Computed values

r²SCAN run on (310)-oriented Ti5N2 surface (C2/c, #15) finished: surface energy γ = 2.45 J/m2
r2SCAN+U run on (510)-oriented CuMg4O5 surface (C2/m, #12) (remark: may be polar) finished: surface energy γ = 2.18 J/m2
r²SCAN run on (10-11)-oriented ternary skutterudite Rh2Ge3Se3 surface finished: surface energy γ = 0.87 J/m2
r2SCAN+rVV10 run on (100)-oriented Zn3BeTe4 surface (Pmn21, #31) finished: surface energy γ = 0.42 J/m2
r²SCAN run on Ba4O(O2)3 (C2/m), (001) surface finished: surface energy γ = 0.33 J/m2
PBEsol run on (110)-oriented LiCuAl2 surface (F-43m, #216) finished: surface energy γ = 0.84 J/m2
r²SCAN run on (314)-oriented LiTa3Os4 surface (I4/mmm, #139) finished: surface energy γ = 3.32 J/m2
r2SCAN+rVV10 run on (213)-oriented LiInI2 surface (I-42d, #122) (remark: perhaps lowered by a distortion) finished: surface energy γ = 0.18 J/m2